DFT results

1. pristine rutile TiO2(110), ligand transfer O* + Htfac → O-H* + tfac* (tfac = trifluoroacetylacetonate), which hands tfac to a top Ti atom (originally bonded to 5 O), surface area of 1.15 nm² per cell: r2SCAN+rVV10 (remark: sensitive to the slab's thickness) r(O-Ti) at the TS, bond formed 2.34 angstrom, r(H-O) at the TS, bond formed 1.91 angstrom, r(H-O) at the TS, bond broken 0.99 angstrom, ν_imag of the transition state (lower bound) 47 cm⁻¹